{"compound": "SO3", "space_group": "P2_1/c", "system": "bromine-on-oxygen substitution (Br_{O}) (site 1 of 3), 1 in 24", "method": "GW (G0W0@r2SCAN)", "remark": "doubtful", "calculated widest gap near the Fermi level [eV]": 3.978}
{"compound": "HfTi2O6", "space_group": "P1", "system": "neutral lithium interstitial (Li_{i}), 36-atom cell", "method": "DFT-LDA", "net spin moment of the cell [μB]": 0.999, "largest spin moment on one atom [μB]": 0.469}
{"compound": "IrCo7", "space_group": "R-3m", "method": "SevenNet-0 (machine-learned potential)", "lowest optical phonon at the zone centre (negative if imaginary) [cm⁻¹]": 41.64}
{"compound": "Na2GaAlO4", "space_group": "I-4", "method": "r2SCAN meta-GGA", "energy of formation [eV per atom]": -2.5}